DFT results

When LaSn3(111) on a Bi2GeTe4(0001) substrate is calculated with r2SCAN+rVV10 (remark: this method failed a lab check: work of separation), the ideal work of separation is 0.50 J m⁻².

When NiSi(010)/Si(001) junction with Zr replacing Ni at the interface (1.69×10¹⁴ per cm²) is calculated with HSE06 (remark: another sort of site lies lower; a nearly equal site gives another shift; this method puts another site lower; a lone dopant may differ; an idealized interface; the same calculation in r2SCAN failed its lab check), the ΔE_seg (NiSi bulk → interface) is -1.51 eV and the ΔΦ_Bn (doped − undoped) is 0.11 eV.